| crystal | symmetry | system | theory | remark | result |
|---|---|---|---|---|---|
| In6Ga6PN9As2 | #156 | far configuration | PBEsol | - | defect pairing energy (negative when pairing is favourable) 0.384 eV |
| intermetallic Au2Al | #36 | (010) face, slab thickness = 8.8 Å | AM05 | - | E_vac − E_F 4.47 eV |
| Sb4Se3 | #166 | - | r2SCAN | - | near-Fermi-level density of states (DOS, window half-width ≈ 0.4 eV) 0.100 states/eV per atom |
| IrPTe | #61 | (001) face, slab thickness = 12.2 Å | rev-vdW-DF2 | doubtful: it includes the strain energy of another functional's geometry | surface energy γ 0.93 J m-2 |
| ordered PbS0.25Se0.75 | #123 | - | HSE06 | - | mean atomic volume 28.7 Å^3/atom |
| AcScTeO6 | #149 | (11-20) face, slab thickness = 8.0 Å | HISS | doubtful: it includes the strain energy of another functional's geometry | surface energy γ 1.41 J m-2 |
| intermetallic BaPtPdAl2 | #67 | (110) face, slab thickness = 8.9 Å | HISS | doubtful: it includes the strain energy of another functional's geometry | surface energy γ 0.84 J m-2 |
| YRhZn4 | F-43m | - | r2SCAN | - | unit-cell edge length a 7.180 Å |
| HfTiSnS6 (hafnium titanium tin sulfide) | - | neutral v_S (site 1 of 2) in a sheet, pure-element reservoirs, 36-atom supercell | PBEsol | - | defect formation energy 1.01 eV |
| FeSi-type PdGa | - | (001) face, slab thickness = 7.3 Å | r2SCAN | - | near-Fermi-level density of states (DOS, window half-width ≈ 0.2 eV) 0.323 states/eV per atom |
| CsRb2MgBr5 (cesium rubidium magnesium bromide) | #71 | (100) face, slab thickness = 5.2 Å | HSE06 | - | theoretical minimum direct band gap 4.785 eV |
| HfSn2Se6 (hafnium tin selenide) | #148 | nanosheet, 1L | HISS | - | theoretical minimum direct band gap 1.726 eV |
| intermetallic Ta4WCr | #123 | (110) face, slab thickness = 4.5 Å | PBEsol | - | E_vac − E_F 4.63 eV |
| Mo9NiSi6 (molybdenum nickel silicide) | #5 | neutral v_Si (next to 8 Mo and 2 Si), pure-element reservoirs, 32-atom supercell | HSE06 | doubtful: it includes the strain energy of another functional's geometry | defect formation energy 2.53 eV |
| Fe3As (iron arsenide) | #194 | - | optB86b-vdW | - | total magnetic moment per atom 1.46 μB/atom |
| SnGeSi2O8 | P-4 | neutral Si vacancy, 48-atom cell, from the pure elements | PBEsol | - | defect formation energy 14.77 eV |